1. Ti4GeN3 (space group P63/mmc, #194): r2SCAN meta-GGA real part of the dielectric function at 633 nm -14, imaginary part of the dielectric function at 633 nm 25
2. GaCuPd4 (space group Cmmm, #65): r2SCAN meta-GGA real part of the dielectric function at 633 nm -9.2, imaginary part of the dielectric function at 633 nm 15
3. Ga6Pd (space group Cmcm, #63): r2SCAN meta-GGA real part of the dielectric function at 633 nm -26, imaginary part of the dielectric function at 633 nm 32
4. GaPdCa (space group Pnma, #62): r2SCAN meta-GGA real part of the dielectric function at 633 nm -9.3, imaginary part of the dielectric function at 633 nm 12
5. CuRh2Hf3 (space group P4/mmm, #123): r2SCAN meta-GGA real part of the dielectric function at 633 nm -6.8, imaginary part of the dielectric function at 633 nm 11
6. Ir6RuW5 (space group Immm, #71): r2SCAN meta-GGA real part of the dielectric function at 633 nm 3.7, imaginary part of the dielectric function at 633 nm 34
7. Pt2BaSb2 (space group P4/nmm, #129): r2SCAN meta-GGA real part of the dielectric function at 633 nm -3.3, imaginary part of the dielectric function at 633 nm 13
8. TaInSe2 (space group P-6m2, #187): r2SCAN meta-GGA real part of the dielectric function at 633 nm 7.0, imaginary part of the dielectric function at 633 nm 6.9